Calculated properties

| crystal | space group | system | theory | result |
|---|---|---|---|---|
| Ag₂ZnSiTe₄ | I-4 | temperature: 300 K | r²SCAN+rVV10 | frequency below which heat is carried (50%) 21 cm-1; frequency below which heat is carried (90%) 80 cm-1 |
| Al8C3N4 | R-3m | - | r²SCAN | mean phonon frequency (Al) 389 cm-1; mean phonon frequency (C) 668 cm-1; mean phonon frequency (N) 565 cm-1 |
| LaOTeSe₂ | P4/nmm | - | r²SCAN | nearest neighbours (La–O) 2.41 Å; nearest neighbours (Te–Se) 2.55 Å |
| YCrSeO₆ | P-31c | - | r²SCAN+U | rms displacement at 298 K (O, c) 0.078 Å; rms displacement at 298 K (O, perpendicular to c) 0.073 Å |